First-principles data

Formula & Symmetry & Case & Theory & Remark & Result \\
\hline
Ge & P43212 & neutral Ge vacancy (site 2 of 2), 24-atom cell & hybrid DFT (HSE06) & - & calculated HOMO-LUMO gap 0.130 eV \\
nickel dioxide (NiO$_2$) & - & point defect $\mathrm{V_{Ni}}^{0}$ in a sheet, biaxial strain ε$_∥$ = -1.5%, cell size 36 atoms & hybrid DFT (HSE06) & - & calculated HOMO-LUMO gap 0.382 eV; total spin magnetic moment of the cell 4 μB; maximum spin magnetic moment on a single atom 0.613 μB \\
orthorhombic In$_6$P$_4$SbAs & No. 21 & - & DFT (PBEsol) & doubtful: it relaxed to a cell whose proportions differ from the given one's by over 8% & calculated HOMO-LUMO gap 0.038 eV \\
trigonal MgCdZnO$_3$ & No. 156 & point defect $\mathrm{V_{Cd}}^{0}$ (site 1 of 2), 36-atom simulation cell & r2SCAN0+D4 & - & calculated HOMO-LUMO gap 1.241 eV; total spin magnetic moment of the cell 2 μB; maximum spin magnetic moment on a single atom 0.606 μB \\
cubic YRh$_3$C & No. 221 & point defect $\mathrm{V_{Y}}^{0}$, 40-atom simulation cell & DFT (PBEsol) & - & calculated HOMO-LUMO gap 0.000 eV \\
KNiPS4 & P42/mnm & neutral P vacancy, 28-atom cell & DFT (PBEsol) & - & calculated HOMO-LUMO gap 0.147 eV \\
Mo2S3Se & P3m1 & neutral S-on-Mo antisite (next to 6 S), 24-atom cell & LAK & doubtful: the moment doesn't fit the electron count, so bands are partly filled on this k-mesh & calculated HOMO-LUMO gap 0.000 eV \\
hexagonal WSTe & No. 187 & - & r2SCAN+rVV10 & - & calculated HOMO-LUMO gap 0.000 eV \\
monoclinic Ga$_3$Al$_2$N$_2$P$_3$ & No. 8 & point defect $\mathrm{Ga_{Al}}^{0}$ (next to 1 N), 30-atom simulation cell & DFT (PBE) & - & calculated HOMO-LUMO gap 0.000 eV \\
trigonal ZrTiS$_2$Se$_2$ & No. 156 & point defect $\mathrm{As_{Se}}$ (next to 3 Ti), x_As = 12.5% & PBE0 & - & calculated HOMO-LUMO gap 0.000 eV \\
Mg3GaAlO6 & R3m & F substituting for O (site 4 of 6), 1 in 24 & revPBE+D3(BJ) & - & calculated HOMO-LUMO gap 0.000 eV \\
2H-LiNbS2 & P63/mmc & neutral Li-on-Nb antisite, 32-atom cell & hybrid DFT (HSE06) & doubtful: the moment doesn't fit the electron count, so bands are partly filled on this k-mesh & calculated HOMO-LUMO gap 0.000 eV; total spin magnetic moment of the cell 1.009 μB; maximum spin magnetic moment on a single atom 0.236 μB \\
tetragonal niobium arsenide (NbAs) & No. 109 & - & SCAN & - & calculated HOMO-LUMO gap 0.054 eV \\
Ga2AlN2P & Cm & Zn substituting for Al (site 2 of 2), 25% Zn & DFT (PBE) & - & calculated HOMO-LUMO gap 0.000 eV \\
monoclinic SnGe$_2$SeTe$_2$ & No. 8 & point defect $\mathrm{P_{Te}}$ (site 1 of 2), 1 out of 8 & DFT (PBEsol) & doubtful: it relaxed to a cell whose proportions differ from the given one's by over 8% & calculated HOMO-LUMO gap 0.000 eV \\
Sn2Pt2S7Se & P3m1 & neutral Sn interstitial, 36-atom cell & PBE+D3(BJ) & - & calculated HOMO-LUMO gap 0.000 eV \\
Al2InGa3N3P3 & P31m & - & DFT (PBEsol) & - & calculated HOMO-LUMO gap 0.000 eV \\
monoclinic ordered Ge$_{0.5}$Si$_{2.5}$N$_4$ & No. 6 & point defect $\mathrm{V_{N}}^{0}$ (site 8 of 8), 28-atom simulation cell & mBJ & - & calculated HOMO-LUMO gap 0.000 eV \\
NaInSe2 & R-3m & Ti substituting for In, 25% Ti & HSEsol & - & calculated HOMO-LUMO gap 0.706 eV; maximum spin magnetic moment on a single atom 0.874 μB \\
trigonal ZrSnSSe$_3$ & No. 156 & point defect $\mathrm{Sb_{Se}}$ (site 3 of 3), biaxial ε$_∥$ = +2.4% on (0001), 16.7% Sb & DFT (r2SCAN) & - & calculated HOMO-LUMO gap 0.000 eV \\
tetragonal niobium phosphide (NbP) & No. 109 & - & DFT (PBEsol) & doubtful & calculated HOMO-LUMO gap 0.080 eV \\
trigonal HfSSe & No. 156 & point defect $\mathrm{Ga_{Hf}}$, biaxial ε$_∥$ = +1% on (0001), 25% Ga & vdW-DF-cx & - & calculated HOMO-LUMO gap 0.000 eV \\
Cu2ZnSnS4 & I-42m & neutral S vacancy, 32-atom cell & PBE+D3(BJ) & - & calculated HOMO-LUMO gap 0.081 eV \\
monoclinic ordered Ga$_{0.8}$Al$_{0.2}$Sb & No. 8 & point defect $\mathrm{V_{Sb}}^{0}$ (site 5 of 5), 30-atom simulation cell & PBEsol+D3 & doubtful: the moment doesn't fit the electron count, so bands are partly filled on this k-mesh & calculated HOMO-LUMO gap 0.000 eV \\